Formula	Space group	Method	Result
monoclinic Na3Sn4S8	C2/m, no. 12	r2SCAN+rVV10	spin polarization of the current (negative for minority spin) 0.00 %; √⟨v_F²⟩ 3.29 10⁵ m/s; smallest principal plasma frequency 1.42 eV; resistivity–mean free path product 26.9 10⁻¹⁶ Ω m²; ρλ along the best axis 18.4 10⁻¹⁶ Ω m²; worst-axis ρλ product 80.6 10⁻¹⁶ Ω m²
D019 MoIr3	-	r2SCAN meta-GGA	spin polarization of the current (negative for minority spin) 0.00 %; smallest principal plasma frequency 5.50 eV; ωp (maximum over directions) 5.82 eV; resistivity–mean free path product 9.1 10⁻¹⁶ Ω m²; ρλ along the best axis 8.5 10⁻¹⁶ Ω m²; worst-axis ρλ product 9.5 10⁻¹⁶ Ω m²
orthorhombic ScSi	Pnma, no. 62	r2SCAN meta-GGA	spin polarization of the current (negative for minority spin) 0.00 %; smallest principal plasma frequency 2.31 eV; ωp (maximum over directions) 5.33 eV; resistivity–mean free path product 16.8 10⁻¹⁶ Ω m²; ρλ along the best axis 8.3 10⁻¹⁶ Ω m²; worst-axis ρλ product 40.2 10⁻¹⁶ Ω m²
MgRhP	P-62m	r2SCAN meta-GGA	spin polarization of the current (negative for minority spin) 0.00 %; smallest principal plasma frequency 1.61 eV; ωp (maximum over directions) 7.09 eV; resistivity–mean free path product 20.0 10⁻¹⁶ Ω m²; ρλ along the best axis 7.7 10⁻¹⁶ Ω m²; worst-axis ρλ product 100.7 10⁻¹⁶ Ω m²
rhombohedral Na2LiAu4	R-3m, no. 166	r2SCAN meta-GGA	spin polarization of the current (negative for minority spin) 0.00 %; smallest principal plasma frequency 4.14 eV; ωp (maximum over directions) 4.15 eV; resistivity–mean free path product 30.8 10⁻¹⁶ Ω m²; ρλ along the best axis 29.8 10⁻¹⁶ Ω m²; worst-axis ρλ product 32.9 10⁻¹⁶ Ω m²
rhombohedral Sr2Rh3Sn	R-3m, no. 166	r2SCAN meta-GGA	spin polarization of the current (negative for minority spin) 0.00 %; smallest principal plasma frequency 3.51 eV; ωp (maximum over directions) 4.51 eV; resistivity–mean free path product 16.8 10⁻¹⁶ Ω m²; ρλ along the best axis 13.0 10⁻¹⁶ Ω m²; worst-axis ρλ product 19.5 10⁻¹⁶ Ω m²
trigonal LiNb2Ru3	P-3m1, no. 164	r2SCAN meta-GGA	spin polarization of the current (negative for minority spin) 0.00 %; smallest principal plasma frequency 4.12 eV; ωp (maximum over directions) 5.66 eV; resistivity–mean free path product 16.6 10⁻¹⁶ Ω m²; ρλ along the best axis 11.0 10⁻¹⁶ Ω m²; worst-axis ρλ product 22.1 10⁻¹⁶ Ω m²
monoclinic Co7Al3	C2/m, no. 12	r2SCAN meta-GGA	spin polarization of the current (negative for minority spin) 82 %; smallest principal plasma frequency 4.97 eV; ωp (maximum over directions) 5.92 eV; resistivity–mean free path product 11.1 10⁻¹⁶ Ω m²; ρλ along the best axis 8.3 10⁻¹⁶ Ω m²; worst-axis ρλ product 14.6 10⁻¹⁶ Ω m²
Pd5Ge	C2/m	r2SCAN meta-GGA	spin polarization of the current (negative for minority spin) 0.00 %; smallest principal plasma frequency 3.36 eV; ωp (maximum over directions) 3.85 eV; resistivity–mean free path product 16.0 10⁻¹⁶ Ω m²; ρλ along the best axis 14.7 10⁻¹⁶ Ω m²; worst-axis ρλ product 17.4 10⁻¹⁶ Ω m²
orthorhombic ThRu2Al10	Cmcm, no. 63	r2SCAN meta-GGA	spin polarization of the current (negative for minority spin) 0.00 %; smallest principal plasma frequency 1.88 eV; ωp (maximum over directions) 2.34 eV; resistivity–mean free path product 43.4 10⁻¹⁶ Ω m²; ρλ along the best axis 33.8 10⁻¹⁶ Ω m²; worst-axis ρλ product 59.4 10⁻¹⁶ Ω m²
tetragonal KBaZn4As4	P4/mmm, no. 123	r2SCAN+rVV10	spin polarization of the current (negative for minority spin) 0.00 %; √⟨v_F²⟩ 4.24 10⁵ m/s; smallest principal plasma frequency 1.61 eV; resistivity–mean free path product 31.3 10⁻¹⁶ Ω m²; ρλ along the best axis 24.0 10⁻¹⁶ Ω m²; worst-axis ρλ product 79.8 10⁻¹⁶ Ω m²
orthorhombic LiIr3	Imm2, no. 44	r2SCAN meta-GGA	spin polarization of the current (negative for minority spin) 0.00 %; smallest principal plasma frequency 4.78 eV; ωp (maximum over directions) 7.77 eV; resistivity–mean free path product 7.7 10⁻¹⁶ Ω m²; ρλ along the best axis 5.5 10⁻¹⁶ Ω m²; worst-axis ρλ product 11.0 10⁻¹⁶ Ω m²
cubic Ti3AlC4	Pm-3m, no. 221	r2SCAN meta-GGA	spin polarization of the current (negative for minority spin) 0.00 %; smallest principal plasma frequency 4.58 eV; ωp (maximum over directions) 4.58 eV; resistivity–mean free path product 12.0 10⁻¹⁶ Ω m²; ρλ along the best axis 12.0 10⁻¹⁶ Ω m²; worst-axis ρλ product 12.0 10⁻¹⁶ Ω m²
hexagonal Pd2AsTe	P-6m2, no. 187	r2SCAN meta-GGA	spin polarization of the current (negative for minority spin) 0.00 %; smallest principal plasma frequency 5.65 eV; ωp (maximum over directions) 6.23 eV; resistivity–mean free path product 11.0 10⁻¹⁶ Ω m²; ρλ along the best axis 10.0 10⁻¹⁶ Ω m²; worst-axis ρλ product 11.6 10⁻¹⁶ Ω m²
TaRu3	Pm-3m	r2SCAN meta-GGA	spin polarization of the current (negative for minority spin) 0.00 %; smallest principal plasma frequency 7.90 eV; ωp (maximum over directions) 7.90 eV; resistivity–mean free path product 5.0 10⁻¹⁶ Ω m²; ρλ along the best axis 5.0 10⁻¹⁶ Ω m²; worst-axis ρλ product 5.0 10⁻¹⁶ Ω m²
Ba2Pd2Sn	Immm	r2SCAN+rVV10	spin polarization of the current (negative for minority spin) 0.00 %; √⟨v_F²⟩ 5.15 10⁵ m/s; smallest principal plasma frequency 1.64 eV; resistivity–mean free path product 20.6 10⁻¹⁶ Ω m²; ρλ along the best axis 13.0 10⁻¹⁶ Ω m²; worst-axis ρλ product 71.7 10⁻¹⁶ Ω m²
Pd2Ag2Al	I4/mmm	r2SCAN meta-GGA	spin polarization of the current (negative for minority spin) 0.00 %; smallest principal plasma frequency 6.22 eV; ωp (maximum over directions) 7.58 eV; resistivity–mean free path product 12.8 10⁻¹⁶ Ω m²; ρλ along the best axis 11.0 10⁻¹⁶ Ω m²; worst-axis ρλ product 13.9 10⁻¹⁶ Ω m²
cubic Sc2InAl	Fm-3m, no. 225	r2SCAN meta-GGA	spin polarization of the current (negative for minority spin) 0.00 %; smallest principal plasma frequency 3.24 eV; ωp (maximum over directions) 3.24 eV; resistivity–mean free path product 22.7 10⁻¹⁶ Ω m²; ρλ along the best axis 22.7 10⁻¹⁶ Ω m²; worst-axis ρλ product 22.7 10⁻¹⁶ Ω m²
trigonal AuGeTe	P3m1, no. 156	r2SCAN+rVV10	spin polarization of the current (negative for minority spin) 0.00 %; √⟨v_F²⟩ 11.72 10⁵ m/s; smallest principal plasma frequency 7.22 eV; resistivity–mean free path product 10.4 10⁻¹⁶ Ω m²; ρλ along the best axis 10.0 10⁻¹⁶ Ω m²; worst-axis ρλ product 11.0 10⁻¹⁶ Ω m²
Cs2HgAsI6	Fm-3m	r2SCAN+rVV10	spin polarization of the current (negative for minority spin) 0.00 %; √⟨v_F²⟩ 7.44 10⁵ m/s; smallest principal plasma frequency 2.72 eV; resistivity–mean free path product 52.1 10⁻¹⁶ Ω m²; ρλ along the best axis 52.1 10⁻¹⁶ Ω m²; worst-axis ρλ product 52.1 10⁻¹⁶ Ω m²
Sc2Ga3	Fdd2	r2SCAN meta-GGA	spin polarization of the current (negative for minority spin) 0.00 %; smallest principal plasma frequency 2.40 eV; ωp (maximum over directions) 3.50 eV; resistivity–mean free path product 17.5 10⁻¹⁶ Ω m²; ρλ along the best axis 14.3 10⁻¹⁶ Ω m²; worst-axis ρλ product 28.6 10⁻¹⁶ Ω m²
tetragonal Nb5Se2	I4/mmm, no. 139	r2SCAN meta-GGA	spin polarization of the current (negative for minority spin) 0.00 %; smallest principal plasma frequency 2.17 eV; ωp (maximum over directions) 4.72 eV; resistivity–mean free path product 15.3 10⁻¹⁶ Ω m²; ρλ along the best axis 11.5 10⁻¹⁶ Ω m²; worst-axis ρλ product 43.5 10⁻¹⁶ Ω m²
monoclinic Sr2InAl3	Cm, no. 8	r2SCAN meta-GGA	spin polarization of the current (negative for minority spin) 0.00 %; smallest principal plasma frequency 1.93 eV; ωp (maximum over directions) 3.09 eV; resistivity–mean free path product 49.1 10⁻¹⁶ Ω m²; ρλ along the best axis 34.1 10⁻¹⁶ Ω m²; worst-axis ρλ product 75.1 10⁻¹⁶ Ω m²
V2GaC	P63/mmc	r2SCAN meta-GGA	spin polarization of the current (negative for minority spin) 0.00 %; smallest principal plasma frequency 2.84 eV; ωp (maximum over directions) 4.48 eV; resistivity–mean free path product 11.8 10⁻¹⁶ Ω m²; ρλ along the best axis 10.0 10⁻¹⁶ Ω m²; worst-axis ρλ product 18.7 10⁻¹⁶ Ω m²